[r2SCAN shifted to the HSE06 gap] BaAgCuF6 (P312): efficiency of an ideal solar cell 0.5 μm thick by direct absorption = 17.3 %
[r2SCAN+rVV10 shifted to the HSE06 gap] C18H5F5 (P-1, #2): efficiency of an ideal solar cell 0.5 μm thick by direct absorption = 5.1 %
[r2SCAN+rVV10 shifted to the HSE06 gap] KBrCl (C2/m, #12): efficiency of an ideal solar cell 0.5 μm thick by direct absorption = 0.4 %
[r2SCAN+U shifted to the HSE06 gap] Fe4(PO4)3 (C2/c, #15): efficiency of an ideal solar cell 0.5 μm thick by direct absorption = 8.0 %
[r2SCAN shifted to the HSE06 gap] SmBiO3 (C2/m, #12) (remark: 4f levels left out): efficiency of an ideal solar cell 0.5 μm thick by direct absorption = 0.7 %
[r2SCAN+rVV10 shifted to the HSE06 gap] RbBr2F (P4/mmm, #123): efficiency of an ideal solar cell 0.5 μm thick by direct absorption = 0.8 %
[r2SCAN+rVV10 shifted to the HSE06 gap] C14H13NO (Pc, #7): efficiency of an ideal solar cell 0.5 μm thick by direct absorption = 2.5 %
[r2SCAN+U shifted to the HSE06 gap] NASICON-type Na4Fe2(PO4)3: efficiency of an ideal solar cell 0.5 μm thick by direct absorption = 0.5 %
[r2SCAN+rVV10 shifted to the HSE06 gap] C26H26N2O3S (P1, #1): efficiency of an ideal solar cell 0.5 μm thick by direct absorption = 5.4 %